{"formula": "the gas-phase silylation YCl3 + SiH2Cl2 → Y(SiHCl2)Cl2 + HCl", "xc": "ωB97X-D3(BJ)", "internuclear separation of the reacting Y–Cl bond in the first reactant [Å]": 2.43, "Mayer bond index for the Y-Cl bond that reacts in the first reactant": 1.02, "q(Y) (Hirshfeld, reactant 1) [e]": 0.87, "second reactant's reacting H–Si bond length [Å]": 1.47, "second-reactant Mayer bond order for the H–Si bond that undergoes reaction": 0.94}
{"formula": "gaseous YCl2(OtBu)⁺", "case": "doublet, cation of: (tert-butoxo)dichloroyttrium", "xc": "ωB97X-D3(BJ)", "Y–Cl distance (center to ligand) [Å]": 2.382, "Y–O interatomic distance [Å]": 2.187, "θ_Cl-Y-Cl [deg]": 117, "minimum bond angle θ(Cl–Y–O) [deg]": 102, "widest Cl–Y–O angle [deg]": 104}